Calculated properties

1. interstitial O in loosely packed, low-density amorphous InGaZnO<sub>4</sub> (5.53 g/cm³), peroxo site, q = 0 geometry: d(O–Ga) = 1.91 Å, d(O–Zn) = 2.02 Å, d(O′–Zn) = 1.90 Å, d(O′–In) = 2.20 Å: HSE06 (relaxed in HSE06) (remark: a learned potential made the glass; not checked against measurements, and a related check on crystals missed; one site in one model; includes a lasting rearrangement of the glass; a lower form of another sort isn't counted) transition level below conduction band (0/-1) 0.85 eV, transition level below conduction band (-1/-2) 1.65 eV, transition level above valence band (0/-1) 1.83 eV, transition level above valence band (-1/-2) 1.02 eV
2. substitutional F at the O site in a-InGaZnO with In:Ga:Zn = 1:4:1, O site, originally CN = 3 with r(O–Ga) = 1.83, 1.87, 1.97 Å: DD-PBE0 (remark: a learned potential made the glass; not checked against measurements; one site in one model; the ion has left its site, so it's more like an interstitial near a neutral vacancy) transition level below conduction band (+1/-1) 0.04 eV